Simulation summary

Compound & Space group & Functional & Electron effective mass m* [m₀] \\
\hline
CuAl3N2S2 & P-4m2 & PBEsol & 0.27 \\
LuRhH6 & R-3m & HSE06 & 0.48 \\
orthorhombic As$_2$Ca$_3$PRbZn & Pmm2 & PBEsol+D3(BJ)+U & 0.27 \\
Ag2CdSiSe4 & Pmn21 & r2SCAN & 0.13 \\
cubic Au$_4$Cs$_3$K & Pm$\bar{3}$m & PBEsol+D3 & 0.25 \\
NaK2P & Fm-3m & LDA & 0.11 \\
orthorhombic Br$_5$FrNa$_4$ & Immm & PBEsol & 0.32 \\
rhombohedral GaO$_3$Sb & R3m & LMBJ & 0.58 \\